Task: estimate the LDA result for Sc2ZrTiCo4 (P4/mmm) (+3.6% biaxial strain in the (100) plane).
Answer: DOS within ~0.2 eV of E_F 0.804 states/eV per atom, spin polarization P close to the Fermi level 8.31 % and largest single-site spin moment (m_max) 0.621 μB

Task: estimate the PBEsol result for FeCoNi2 (I4/mmm) (+1.2% biaxial strain in the (001) plane).
Answer: DOS within ~0.2 eV of E_F 0.716 states/eV per atom, average Fermi velocity 3.234 10⁵ m/s, spin polarization P close to the Fermi level -58.15 %, largest single-site spin moment (m_max) 2.724 μB, E_strained − E_unstrained 2.890 meV per atom and ⟨σ_∥⟩ (tension positive) 3.841 GPa

Task: estimate the PBEsol result for BaSrIn2P2 (P-3m1) (on the lattice of BaSrAg2P2).
Answer: DOS within ~0.2 eV of E_F 0.313 states/eV per atom

Task: estimate the mBEEF result for FeCoPt (P6_3/mmc) (at 1.5 GPa).
Answer: DOS within ~0.2 eV of E_F 0.291 states/eV per atom, spin polarization P close to the Fermi level -3.77 % and largest single-site spin moment (m_max) 3.054 μB

Task: estimate the AM05 result for SrPdPb3 (I4mm) (remark: doubtful).
Answer: DOS within ~0.2 eV of E_F 0.372 states/eV per atom

Task: estimate the LDA result for In3P2Sb (I4/mmm) (at 1 GPa).
Answer: DOS within ~0.2 eV of E_F 0.526 states/eV per atom

Q: What does vdW-DF3-opt1 give for HfZr2STe5 (Cm) (+1% biaxial strain in the (001) plane, other dimensions held)?
A: The DOS within ~0.2 eV of E_F is 0.230 states/eV per atom.

Q: What does PBEsol give for Y2Hf2Ni3 (R-3m)?
A: The DOS within ~0.2 eV of E_F is 0.819 states/eV per atom.